First-principles data

* MgV4O10 (P-1, no. 2): Boltzmann equation in r2SCAN+U (remark: without scattering by spins) κ_L,max/κ_L,min at 300 K from the r²SCAN+U phonon BTE 1.52, lowest directional κ_L at 300 K (r2SCAN+U, phonon BTE) 6.98 W/(m K), orientation-averaged phonon thermal conductivity at T = 300 K from r²SCAN+U Boltzmann transport calculations 9.01 W/(m K)